DFT results

InGaZnO4 in the amorphous phase, O atom (bonded to 1 In, 1 Ga and 1 Zn; 3.72 Å from the defect) at interstitial H (charge -1; as a hydroxyl; nearest metals Ga at 2.4 Å, In at 2.6 Å, Ga at 2.7 Å, Zn at 2.8 Å and In at 3.3 Å) / LAK on r2SCAN geometries (remark: such values missed their lab check; a learned potential made the glass; it may ionize in a larger cell; metals trap two of the electrons, and in HSE06 such forms are almost never as stable as charge +1) / electric quadrupole coupling constant C_Q of the O-17 nucleus: 4.70 MHz